Simulation summary

crystal, case, theory, remark, fraction of the band's vibrational character from the assigned motion [%]
hydroxyl-terminated α-Al2O3(0001) (15.3 μ-OH/nm²), "band of the bend of OH bonded to two Al (mixed with the symmetric N-C stretch of CH3 bonded to N; rock of CH3 bonded to N; the higher in wavenumber of 2 such; one mode per cell) at the reacting site before the step O-H* + O-SiMe2(NMe2)* → (O)2SiMe2* + HNMe2 (earlier: SiMe2(NMe2)2 binds at O-H and loses NMe2 as HNMe2), in-plane cell area of 1.4 nm²", r²SCAN+rVV10, -, 46
amorphous InGaZnO4 with 6.9 OH per nm², "band of the rock of CH3 bonded to C (the 2nd highest in wavenumber of 3 such; 2 modes per cell) at the reacting site before the step O-SiH2(NHtBu)* + H2O → O-SiH2(OH)* + tBuNH2 (earlier: SiH2(NHtBu)2 binds at O-H and loses NHtBu as tBuNH2), 1.2 nm² cell", r²SCAN+rVV10, "one small patch, and a learned potential made the glass", 79
α-cristobalite SiO2(101) slab bearing 4.9 single silanols (≡Si-OH) per square nanometer of surface, "band of the bend of OH bonded to Ru (mixed with the torsion of OH bonded to Si; one mode per cell) at the reacting site after the step O-Ru(C5H5)(CO)2* + H2O → O-Ru(OH)(CO)2* + CpH (earlier: RuCpEt(CO)2 binds at O-H and loses Et as C2H6), in-plane cell area of 1.6 nm²", r²SCAN+rVV10, the product may have lower forms, 75
bare Rh(111), "band of the in-plane vibration of H bonded to three Rh (mixed with the up-and-down vibration of H bonded to three Rh; the higher in wavenumber of 2 such; one mode per cell) at the reacting site after the step SiH2Cl* → SiH2* + Cl* (earlier: SiH2Cl2 dissociates at its bond to Cl), 1.0 nm² cell", r²SCAN+rVV10, the product may have lower forms, 74
"cubic (zinc-blende) ZnS(110) with H2S adsorbed two-thirds molecularly and one-third dissociatively as SH and H, at one molecule per surface Zn site", "band of the bend of SH bonded to Si and Zn (mixed with the rock of CH3 bonded to Si; the higher in wavenumber of 2 such; one mode per cell) at the reacting site after the step S-H* + SiMe3(NMe2) → S-SiMe3* + HNMe2, in-plane cell area of 1.2 nm²", r²SCAN+rVV10, the product may have lower forms, 64
clean Mo(110), "band of the rock of CH2 bonded to C and two Mo (mixed with the twist of CH2 bonded to C and two Mo; one mode per cell) at the reacting site after the step Et* → CH2=CH2* + H* (earlier: Et is adsorbed alone), in-plane cell area of 1.1 nm²", r²SCAN+rVV10, the product may have lower forms, 68
"Si(100)-(2×1):H,NH2 (one of each per dimer, NH2 at the same end of every dimer in a row)", "band of the rock of CH2 bonded to C and N (mixed with the rock of CH3 bonded to C; one mode per cell) at the reacting site after the step N-H* + Hf(NEtMe)4 → N-Hf(NEtMe)3* + HNEtMe, in-plane cell area of 1.2 nm²", r²SCAN+rVV10, the product may have lower forms, 46
"HfO2(-111) (monoclinic, hydroxylated, terminal OH 2.3/nm², bridging OH 2.3/nm²)", "band of the Hf-O stretch of O bonded to three Hf and Si (one mode per cell) at the reacting site after the step O-H* + Si(nPr)Cl3 → O-Si(nPr)Cl2* + HCl, in-plane cell area of 1.3 nm²", r²SCAN+rVV10, "the product may have lower forms; less sure, as it couples to atoms that were held", 51
clean Ru(0001), "band of the skeletal bend at CH bonded to two C and Ru (mixed with the bend of CH bonded to two C and Ru; the 2nd highest in wavenumber of 4 such; one mode per cell) at the reacting site after the step RuCp2 → C10H9Ru* + H* (RuCp2 dissociates at a C-H bond of a ring), in-plane cell area of 1.0 nm²", r²SCAN+rVV10, the product may have lower forms, 20
β-Si3N4(0001) covered with NH2 (6.0 nm⁻²) and NH (6.0 nm⁻²), "band of the rock of CH3 bonded to Si (mixed with the antisymmetric Si-C stretch of CH3 bonded to Si; the 3rd highest in wavenumber of 3 such; one mode per cell) at the reacting site after the step N-H* + SiMe3Cl → N-SiMe2Cl* + CH4, in-plane cell area of 1.5 nm²", r²SCAN+rVV10, the product may have lower forms, 49
bare GaN(10-10), "band of the Hf-Cl stretch of Cl bonded to Hf (one mode per cell) at the reacting site after the step HfCl4 → HfCl3* + Cl*, in-plane cell area of 1.0 nm²", r²SCAN+rVV10, "the product may have lower forms; less sure, as it couples to atoms that were held", 76
clean Ir(111), "band of the rock of CH2 bonded to C and Ir (mixed with the rock of CH3 bonded to C; 2 modes per cell) at the reacting site after the step ZnEt* → Zn* + Et* (earlier: ZnEt2 dissociates at its bond to Et), in-plane cell area of 1.0 nm²", r²SCAN+rVV10, noisy force constants; the product may have lower forms, 75
AlN(10-10) with all Al on-top sites singly occupied by OH and all N on-top sites by H, "band of the bend of OH bonded to Al (mixed with the Al-O stretch of OH bonded to Al; 4 modes per cell) at the reacting site before the step O-H* + HfCl4 → O-HfCl3* + HCl, in-plane cell area of 0.9 nm²", r²SCAN+rVV10, -, 62
"hydroxylated hexagonal La2O3(0001), with 10.0 OH per nm²", "band of the bend of OH bonded to two La (mixed with the bend of OH bonded to three La; the 2nd highest in wavenumber of 3 such; one mode per cell) at the reacting site before the step O-H* + HfCl4 → O-HfCl3* + HCl, 1.2 nm² cell", r²SCAN+rVV10, one of several forms of this termination, 70